Task: estimate the r2SCAN result for a Ru2CoAl3(100) slab [P4/nmm] (4.1-Å-thick slab).
Answer: electronic DOS in a window of about ±0.2 eV centered on the Fermi energy 0.843 states/eV per atom, DOS spin polarization near EF -17.08 % and maximum site-projected spin moment 1.588 Bohr magnetons

Task: estimate the r2SCAN result for a La8Al2Ge(001) slab [C2/m] (6.7-Å-thick slab).
Answer: electronic DOS in a window of about ±0.2 eV centered on the Fermi energy 1.085 states/eV per atom

Task: estimate the LDA result for Ge5Si3C2 [Imm2].
Answer: electronic DOS in a window of about ±0.2 eV centered on the Fermi energy 0.091 states/eV per atom

Task: estimate the OFR2 result for a MgAg8In2(100) slab [C2/m] (21.5-Å-thick slab).
Answer: electronic DOS in a window of about ±0.2 eV centered on the Fermi energy 0.302 states/eV per atom

Task: estimate the HSE06 result for the (001) surface of TiPd2 [I4/mmm] (17.2 Å film).
Answer: electronic DOS in a window of about ±0.2 eV centered on the Fermi energy 0.608 states/eV per atom

Q: What does PBEsol give for the (11-20) surface of Rb4PtAs2 [R-3m] (8.7 Å film)?
A: The electronic DOS in a window of about ±0.2 eV centered on the Fermi energy is 0.935 states/eV per atom.

Q: What does PBEsol give for a Ca8Mg2Rh(001) slab [C2/m] (6.7-Å-thick slab)?
A: The electronic DOS in a window of about ±0.2 eV centered on the Fermi energy is 1.085 states/eV per atom.

Task: estimate the HSE06 result for a Sc3AuAl2(110) slab [P4/mmm] (7.2-Å-thick slab).
Answer: electronic DOS in a window of about ±0.2 eV centered on the Fermi energy 0.591 states/eV per atom

Task: estimate the HSE12s result for a (110) film of Mg4Ag5Zn (about 9 Å thick) (remark: doubtful).
Answer: electronic DOS in a window of about ±0.2 eV centered on the Fermi energy 0.322 states/eV per atom

Task: estimate the vdW-DF-cx result for an Au2AgZn(11-20) slab [R-3m] (13.1-Å-thick slab).
Answer: electronic DOS in a window of about ±0.2 eV centered on the Fermi energy 0.275 states/eV per atom

Task: estimate the r2SCAN result for a V8AlGe2(001) slab [C2/m] (5.6-Å-thick slab).
Answer: electronic DOS in a window of about ±0.2 eV centered on the Fermi energy 1.133 states/eV per atom

Q: What does LDA give for the (10-10) surface of MgYAu2 [P63/mmc] (4.0 Å film)?
A: The electronic DOS in a window of about ±0.2 eV centered on the Fermi energy is 0.684 states/eV per atom.

Q: What does MGGAC give for a BaAu2SnSb(100) slab [I-4m2] (9.4-Å-thick slab)?
A: The electronic DOS in a window of about ±0.2 eV centered on the Fermi energy is 0.422 states/eV per atom.

Q: What does WC give for the (010) surface of AlSb [Cm] (9.6 Å film)?
A: The electronic DOS in a window of about ±0.2 eV centered on the Fermi energy is 0.229 states/eV per atom.

Task: estimate the r2SCAN+D3(BJ)+SOC result for La5Ag4 [C2/m].
Answer: electronic DOS in a window of about ±0.2 eV centered on the Fermi energy 1.158 states/eV per atom

Task: estimate the HSE06 result for a Pd2Au4In3(001) slab [C2/c] (10.2-Å-thick slab).
Answer: electronic DOS in a window of about ±0.2 eV centered on the Fermi energy 0.234 states/eV per atom

Task: estimate the LDA result for a (0001)-oriented slab of Ir3Rh (thickness ~11 Å, Co replacing the outermost Ir atoms).
Answer: electronic DOS in a window of about ±0.2 eV centered on the Fermi energy 1.444 states/eV per atom, DOS spin polarization near EF -19.68 % and maximum site-projected spin moment 1.770 Bohr magnetons

Q: What does PBEsol give for the (11-20) surface of BaSr2Mg2In2 [R-3m] (13.0 Å film)?
A: The electronic DOS in a window of about ±0.2 eV centered on the Fermi energy is 0.888 states/eV per atom.

Q: What does PBEsol give for a (100) film of Pt4Ni5 (about 8 Å thick ({110} on the underlying cubic axes), with Co for the outermost Ni)?
A: The electronic DOS in a window of about ±0.2 eV centered on the Fermi energy is 1.338 states/eV per atom, the DOS spin polarization near EF is -60.24 % and the maximum site-projected spin moment is 2.056 Bohr magnetons.

Task: estimate the HSE06 result for a (110)-oriented slab of WMoPt4 (~8 Å thick).
Answer: electronic DOS in a window of about ±0.2 eV centered on the Fermi energy 0.601 states/eV per atom

Q: What does r2SCAN+SOC give for Zr4WZn3 [P4/mmm]?
A: The electronic DOS in a window of about ±0.2 eV centered on the Fermi energy is 0.603 states/eV per atom.

Task: estimate the BEEF-vdW result for an In5P3As2(11-20) slab [R-3m] (3.9-Å-thick slab).
Answer: electronic DOS in a window of about ±0.2 eV centered on the Fermi energy 0.292 states/eV per atom

Q: What does HSE06 give for the (001) surface of NbW6Mo5 [Immm] (20.1 Å film) (remark: doubtful)?
A: The electronic DOS in a window of about ±0.2 eV centered on the Fermi energy is 0.482 states/eV per atom.

Q: What does r2SCAN+rVV10 give for Co2PtNiCu4 [P3m1]?
A: The electronic DOS in a window of about ±0.2 eV centered on the Fermi energy is 0.564 states/eV per atom, the DOS spin polarization near EF is -40.87 % and the maximum site-projected spin moment is 1.957 Bohr magnetons.

Task: estimate the LDA result for a HfNbCSn(11-20) slab [P6_3mc] (8.1-Å-thick slab).
Answer: electronic DOS in a window of about ±0.2 eV centered on the Fermi energy 0.514 states/eV per atom

Q: What does r2SCAN give for the (11-20) surface of CaScPt2Ga2 [P-3m1] (4.4 Å film)?
A: The electronic DOS in a window of about ±0.2 eV centered on the Fermi energy is 0.746 states/eV per atom.

Q: What does LDA give for the (110) surface of RhPtGe [F-43m] (4.1 Å film)?
A: The electronic DOS in a window of about ±0.2 eV centered on the Fermi energy is 1.141 states/eV per atom.

Q: What does PBEsol give for a (100)-oriented slab of Nb2Au (~8 Å thick) (remark: doubtful: the average over energy may be far from the value at the Fermi level itself, and can even change the other way)?
A: The electronic DOS in a window of about ±0.2 eV centered on the Fermi energy is 0.802 states/eV per atom.

Q: What does LDA give for a Co2GaGe2(0001) slab [P-3m1] (4.7-Å-thick slab)?
A: The electronic DOS in a window of about ±0.2 eV centered on the Fermi energy is 0.733 states/eV per atom.

Task: estimate the rev-vdW-DF2 result for the (10-11) surface of Sr4S3 [R-3m] (7.3 Å film) (remark: doubtful).
Answer: electronic DOS in a window of about ±0.2 eV centered on the Fermi energy 0.507 states/eV per atom

Task: estimate the HISS result for a Sc2NO(001) slab [C2/c] (4.4-Å-thick slab).
Answer: electronic DOS in a window of about ±0.2 eV centered on the Fermi energy 0.471 states/eV per atom

Task: estimate the HSE06 result for a Ta3WRu2(001) slab [Imma] (6.7-Å-thick slab).
Answer: electronic DOS in a window of about ±0.2 eV centered on the Fermi energy 0.707 states/eV per atom